Computed values

Q: What does DFT-HSE06 give for NiSiP2 (P-4m2, tetragonal)?
A: The average DOS within approximately ±0.2 eV of the Fermi level is 0.280 states/eV per atom and the avg. Fermi velocity v_F is 6.450 10⁵ m/s.

Task: estimate the mBEEF result for titanium iridium phosphide (TiIr5P) (P4/mmm, tetragonal).
Answer: average DOS within approximately ±0.2 eV of the Fermi level 0.482 states/eV per atom

Task: estimate the OFR2 result for Sn2Si2Ge (R3m, rhombohedral) (-0.8% uniaxial deformation along [0001]).
Answer: average DOS within approximately ±0.2 eV of the Fermi level 0.030 states/eV per atom

Q: What does DFT (LDA) give for BaNiSe3 (P63/mmc)?
A: The average DOS within approximately ±0.2 eV of the Fermi level is 0.789 states/eV per atom.

Q: What does DFT-HSE06 give for YCo2Ag intermetallic (P4/mmm, tetragonal)?
A: The average DOS within approximately ±0.2 eV of the Fermi level is 0.398 states/eV per atom, the spin polarisation of the electronic states near the Fermi level is -47.58 % and the maximum atom-resolved spin moment is 1.610 μB.

Task: estimate the optB86b-vdW+U result for scandium iridium silicide (ScIrSi3) (I4mm, tetragonal) (with the lattice vectors of YIrSi3).
Answer: average DOS within approximately ±0.2 eV of the Fermi level 0.319 states/eV per atom

Q: What does SCAN give for LaLuPS (R3m)?
A: The average DOS within approximately ±0.2 eV of the Fermi level is 0.325 states/eV per atom and the avg. Fermi velocity v_F is 7.068 10⁵ m/s.

Task: estimate the DFT-r2SCAN result for silver tantalum sulfide (AgTaS3) (Cmcm, orthorhombic).
Answer: average DOS within approximately ±0.2 eV of the Fermi level 0.019 states/eV per atom

Q: What does DFT-PBEsol give for Cu2Sn intermetallic (P-3m1, trigonal) (with the lattice vectors of Cu2Al)?
A: The average DOS within approximately ±0.2 eV of the Fermi level is 0.293 states/eV per atom.

Q: What does MVS give for η-Sn4Au (Ccce, orthorhombic)?
A: The average DOS within approximately ±0.2 eV of the Fermi level is 0.370 states/eV per atom.

Task: estimate the DFT (LDA) result for tungsten vanadium boride (WV2B6) (P6/mmm, hexagonal).
Answer: average DOS within approximately ±0.2 eV of the Fermi level 0.446 states/eV per atom

Q: What does rSCAN give for Li2PtGa (F-43m)?
A: The average DOS within approximately ±0.2 eV of the Fermi level is 0.323 states/eV per atom and the avg. Fermi velocity v_F is 9.093 10⁵ m/s.

Q: What does DFT-r2SCAN give for Ti2GaAl (Fm-3m)?
A: The average DOS within approximately ±0.2 eV of the Fermi level is 1.032 states/eV per atom and the avg. Fermi velocity v_F is 2.968 10⁵ m/s.

Task: estimate the DFT-PBEsol result for GaIn3P2Sb2 (R3m, rhombohedral) ((0001) in-plane biaxial strain of +2.4%).
Answer: average DOS within approximately ±0.2 eV of the Fermi level 0.042 states/eV per atom, strain energy per atom 11.02 meV/atom and average in-plane stress (tensile positive) 2.503 GPa

Q: What does r2SCAN+rVV10 give for Hf3S3Se2Te (P3m1, trigonal)?
A: The average DOS within approximately ±0.2 eV of the Fermi level is 0.160 states/eV per atom.

Q: What does DFT-HSE06 give for Hf2CAs (R3m, rhombohedral)?
A: The average DOS within approximately ±0.2 eV of the Fermi level is 0.394 states/eV per atom and the avg. Fermi velocity v_F is 5.320 10⁵ m/s.